DFT results

ordered Cd0.5Hg0.5S0.5Te0.5 (P2) (+3% biaxial strain parallel to (100), zero out-of-plane strain) was studied in PET-OMat-S (machine-learned potential), where its energy difference ΔE with respect to the unstrained lattice equals 10.62 meV per atom and its mean in-plane stress (negative in compression) equals 1.795 GPa.
Within PBE+D4, Al4PAs2Sb (Pmm2) (+2.4% uniaxial strain along [100]) is found to have an energy difference ΔE with respect to the unstrained lattice of 4.277 meV per atom and a uniaxial stress (tension positive) of 2.385 GPa.
Within DFT (PBEsol), ordered Sr0.5Ca0.5TaO3 (I-42m) ((110) in-plane biaxial strain of +3%) (remark: doubtful) is found to have an energy difference ΔE with respect to the unstrained lattice of 30.08 meV per atom.
ScInYN3 (P-3m1) ((0001) in-plane biaxial strain of +0.75%) was studied in MACE-MPA-0+D3(BJ) (machine-learned potential), where its energy difference ΔE with respect to the unstrained lattice equals 1.782 meV per atom and its mean in-plane stress (negative in compression) equals 2.928 GPa.
Within DFT (PBE), In4Al2P3As3 (Pmm2) ((001) in-plane biaxial strain of -1%) is found to have an energy difference ΔE with respect to the unstrained lattice of 1.403 meV per atom and a mean in-plane stress (negative in compression) of -0.906 GPa.
YInF6 (P4/mmm) ((110) in-plane biaxial strain of +0.75%) was studied in r2SCAN meta-GGA, where its energy difference ΔE with respect to the unstrained lattice equals 0.898 meV per atom and its mean in-plane stress (negative in compression) equals 0.982 GPa.
PbSnSeTe (P4/mmm) (-3% biaxial strain parallel to (001), zero out-of-plane strain) was studied in DFT (PBEsol), where its energy difference ΔE with respect to the unstrained lattice equals 27.24 meV per atom and its mean in-plane stress (negative in compression) equals -5.139 GPa.
An isolated sheet of PtSSe (strained +1.5% along both in-plane axes) was studied in DFT (PBEsol), where its energy difference ΔE with respect to the unstrained lattice equals 5.250 meV per atom and its avg. in-plane σ2D (tension > 0) equals 1.498 N/m.
ordered In0.5Ga0.5N (Pmc21) (+1.5% [010] uniaxial strain) was studied in GFN1-xTB (tight binding), where its energy difference ΔE with respect to the unstrained lattice equals 1.086 meV per atom and its uniaxial stress (tension positive) equals 1.572 GPa.
Within r²SCAN+rVV10, ordered HgS0.5Te0.5 (P-4m2) (+1.5% [001] uniaxial strain) is found to have an energy difference ΔE with respect to the unstrained lattice of 0.449 meV per atom and a uniaxial stress (tension positive) of 0.330 GPa.
Within SevenNet-l3i5 (machine-learned potential), zirconia (P42/nmc) (-1.5% biaxial strain parallel to (001), zero out-of-plane strain) is found to have an energy difference ΔE with respect to the unstrained lattice of 8.979 meV per atom and a mean in-plane stress (negative in compression) of -8.253 GPa.
Within DFT (PBEsol), W2MoO9 (P-3m1) (+3% [0001] uniaxial strain) is found to have an energy difference ΔE with respect to the unstrained lattice of 7.005 meV per atom and a uniaxial stress (tension positive) of 5.767 GPa.
GaAl4As5 (R3m) (+2.4% uniaxial strain along [0001]) was studied in GFN1-xTB (tight binding), where its energy difference ΔE with respect to the unstrained lattice equals 3.776 meV per atom and its uniaxial stress (tension positive) equals 2.284 GPa.
LaNi2Si3 (P6/mmm) ((0001) in-plane biaxial strain of +2.4%) was studied in PET-OMAD-S (machine-learned potential), where its energy difference ΔE with respect to the unstrained lattice equals 11.82 meV per atom and its mean in-plane stress (negative in compression) equals 5.065 GPa.
ZrSi3O8 (P3) (+1.6% strain along [0001], no Poisson relaxation) was studied in DFT (PBE), where its energy difference ΔE with respect to the unstrained lattice equals 2.113 meV per atom and its uniaxial stress (tension positive) equals 2.405 GPa.
GaAl6Sb7 (I-4m2) ((001) in-plane biaxial strain of -0.5%) was studied in PET-OMat-S (machine-learned potential), where its energy difference ΔE with respect to the unstrained lattice equals 0.363 meV per atom and its mean in-plane stress (negative in compression) equals -0.388 GPa.
Within DFT (PBE), ordered Ba0.5Sr0.5TiO3 (P4/mmm) (+1.5% strain along [001], no Poisson relaxation) is found to have an energy difference ΔE with respect to the unstrained lattice of 2.256 meV per atom and a uniaxial stress (tension positive) of 4.047 GPa.
tin(IV) fluoride (I4/mmm) (+1.6% biaxial strain parallel to (001), zero out-of-plane strain) was studied in r²SCAN+D3(BJ), where its energy difference ΔE with respect to the unstrained lattice equals 5.032 meV per atom and its mean in-plane stress (negative in compression) equals 4.668 GPa.
Within PET-OMAD-S (machine-learned potential), lithium osmate (R-3c) ((0001) in-plane biaxial strain of +0.75%) is found to have an energy difference ΔE with respect to the unstrained lattice of 0.924 meV per atom and a mean in-plane stress (negative in compression) of 2.009 GPa.
ordered Mg0.5Hg0.5S (R3m) ((0001) in-plane biaxial strain of -3%) was studied in vdW-DF-cx, where its energy difference ΔE with respect to the unstrained lattice equals 11.90 meV per atom and its mean in-plane stress (negative in compression) equals -2.554 GPa.
cubic perovskite barium zirconate (+1% [111] uniaxial strain) was studied in DFT (PBEsol), where its energy difference ΔE with respect to the unstrained lattice equals 0.996 meV per atom and its uniaxial stress (tension positive) equals 2.178 GPa.
Within CHGNet 0.3.0 (machine-learned potential), InNaO (P4/mmm) ((001) in-plane biaxial strain of -1.5%) is found to have an energy difference ΔE with respect to the unstrained lattice of 2.298 meV per atom and a mean in-plane stress (negative in compression) of -0.523 GPa.
CdF2 (P42/mnm) (+2.4% biaxial strain in the (001) plane) was studied in PET-MAD-S 1.6 (machine-learned potential), where its energy difference ΔE with respect to the unstrained lattice equals 4.649 meV per atom and its mean in-plane stress (negative in compression) equals 2.018 GPa.
Within PET-MAD-S 1.6 (machine-learned potential), a sheet of BiSb3Se4Te2 (+1.6% biaxial strain in its plane) is found to have an energy difference ΔE with respect to the unstrained lattice of 3.353 meV per atom and an avg. in-plane σ2D (tension > 0) of 1.071 N/m.